{"formula": "amorphous SiO2 with 4.1 OH/nm²", "case": "reaction O-H* + Ti(NMe2)4 → O-Ti(NMe2)3* + HNMe2 (Ti(NMe2)4 = tetrakis(dimethylamido)titanium) at a full inhibitor layer of bis(dimethylamino)dimethylsilane (bound by SiMe2(NMe2)2 + H* → SiC4H12N* + C2H7N; 2.1 per nm²), less one molecule per cell,, A = 1.45 nm² per cell", "xc": "HSE06-D3(BJ)//r²SCAN+rVV10", "remark": "not checked against measurements; one patch of a glass that a learned potential made; the reference layer relaxed to a lower form; the slab has a lower form", "transition-state energy referenced to the reactants at infinite separation [eV]": -0.71, "activation barrier relative to the adsorbed state [eV]": 0.11, "increase in TS energy caused by the inhibitor, relative to the uninhibited surface, each at its best site [eV]": 0.63, "ΔE_r for forming the adsorbed products from the non-interacting reactants [eV]": -1.50, "reaction energy to the fully separated products, referenced to the separated reactants [eV]": -1.36}